Calculated properties

Within HSE06, AgAl5Se5S3 [P-43m, cubic] is found to have a computed energy gap of 2.2 eV.
MgCoTi2O6 [R3, rhombohedral] was studied in HSE06, where its computed energy gap equals 4.0 eV.
Within HSE06 with spin-orbit coupling, Na2ScSbTe4 [P2/m, monoclinic] is found to have a computed energy gap of 1.3 eV.
Within HSE06, Ta2MoO8 [Cmcm] is found to have a computed energy gap of 2.5 eV.
Within r2SCAN+D4, BiCl3 (bismuth trichloride) [P6_3/mmc, hexagonal] is found to have a computed energy gap of 3.6 eV.
LiSiSe2 [P-1, triclinic] was studied in HSE06, where its computed energy gap equals 2.8 eV.
LaBN2 [P-1] was studied in HSE06, where its computed energy gap equals 3.2 eV.
Li3Cd28VSe32 [P-43m] was studied in HSE06, where its computed energy gap equals 1.3 eV.
Within HSE06, Mg5Zn2O7 [C2/m, monoclinic] is found to have a computed energy gap of 4.6 eV.
Within r2SCAN, Zr3GaC2 [P6_3/mmc, hexagonal] is found to have a computed energy gap of 0.0 eV.
CsLi4Mg2V3Si12O36 [C2, monoclinic] was studied in HSE06, where its computed energy gap equals 4.6 eV.
Within HSE06, Na2HfTeO6 [P2_1/c, monoclinic] is found to have a computed energy gap of 4.9 eV.
Within r2SCANh, SrSiP2 [P2_12_12_1, orthorhombic] is found to have a computed energy gap of 2.4 eV.
Within r2SCAN, Sc7ZrN8 [Fm-3m] is found to have a computed energy gap of 0.0 eV.
Within HSE06, GdHfTaO6 [P21/c] is found to have a computed energy gap of 6.0 eV.
Within r2SCAN, LiMg4RhF12 [P2_1, monoclinic] is found to have a computed energy gap of 2.1 eV.